[HISS] VS [Pnma], (010) surface, 9.5 Å film: theoretical band-gap energy = 0.00 eV
[HSE] Mg3Au4Zn [No. 123], (110) slab, 4.6 Å thick layer: theoretical band-gap energy = 0.00 eV
[HSE] Sr3RhIn3Sn2 [No. 189], (10-10) slab, 6.7 Å thick layer: theoretical band-gap energy = 0.00 eV
[HSE] Ge2STe [No. 11]: theoretical band-gap energy = 0.80 eV
[HSE] Ta3VW4 [No. 123], (110) slab, 4.5 Å thick layer: theoretical band-gap energy = 0.00 eV
[r²SCAN+SOC] LaYAgZn [P4mm], (110) surface, 10.2 Å film: theoretical band-gap energy = 0.00 eV
[LDA] MgScPt [No. 62], (001) slab, 16.5 Å thick layer: theoretical band-gap energy = 0.00 eV
[HSE] BaGa2O4 (barium gallate) [No. 182]: theoretical band-gap energy = 4.80 eV
[LDA] YNi2Ge [No. 194]: theoretical band-gap energy = 0.00 eV
[LDA] InAl2N3 [No. 9], (010) slab, 14.6 Å thick layer: theoretical band-gap energy = 1.45 eV
[HSE] Cs4IrS4 [No. 12] (remark: not the ground state): theoretical band-gap energy = 0.91 eV
[HISS] Ta3In [No. 123]: theoretical band-gap energy = 0.00 eV
[HSEsol] ScPt2Zn [P4/mmm], (110) surface, 9.3 Å film: theoretical band-gap energy = 0.00 eV
[GW (G0W0@r²SCAN)] ZnSnWO6 [No. 163]: theoretical band-gap energy = 3.87 eV
[rev-vdW-DF2] LaIrRhAs2 [No. 129], (100) slab, 4.3 Å thick layer: theoretical band-gap energy = 0.00 eV
[HSE12s] Ti12CO3N2 [No. 35]: theoretical band-gap energy = 0.00 eV
[GGA-PBEsol] TiCu2Ga [No. 225], (110) slab, 8.4 Å thick layer: theoretical band-gap energy = 0.00 eV
[HISS] La8PtAu2, (110) slab, about 10 Å thick, orientation given in the ordered crystal's axes, with yttrium in place of the outermost lanthanum: theoretical band-gap energy = 0.00 eV
[HSE] MgSc2Ir [No. 123], (110) slab, 17.6 Å thick layer: theoretical band-gap energy = 0.00 eV
[TASK] SnGe5Se3Te3 [No. 8]: theoretical band-gap energy = 0.49 eV
[HSE] FrAt (francium astatide) [No. 221], (110) slab, 6.6 Å thick layer: theoretical band-gap energy = 3.46 eV
[HSE] Pb6S2SeTe3 [No. 12], (010) slab, 19.7 Å thick layer: theoretical band-gap energy = 0.90 eV
[HISS] Mo2RuCu [No. 99], (110) slab, 6.7 Å thick layer: theoretical band-gap energy = 0.00 eV
[LDA] ScMo2Al4 [I4/mmm], (101) surface, 4.1 Å film: theoretical band-gap energy = 0.00 eV
[HISS] RhPd4Zn5 [No. 123], (101) slab, 11.9 Å thick layer: theoretical band-gap energy = 0.00 eV
[r²SCAN+rVV10] Ge4BiSb3S4Te6 [No. 8]: theoretical band-gap energy = 0.56 eV
[HSE] Ru4CoAl5 [P4/mmm]: theoretical band-gap energy = 0.00 eV
[PBEsol+D3] full-Heusler Ba2AuSb, (110) slab, 5.7 Å thick layer: theoretical band-gap energy = 0.35 eV
[HSE] MgNb2Ir3 [P4/mmm], (101) surface, 11.3 Å film: theoretical band-gap energy = 0.00 eV
[HSE] Rb3K3Cd6AsP5 [No. 157]: theoretical band-gap energy = 0.88 eV
[HISS] CsNaPtAs2 [Cmcm]: theoretical band-gap energy = 1.79 eV
[HISS] Hf3ZrMo2Si4 [No. 38]: theoretical band-gap energy = 0.00 eV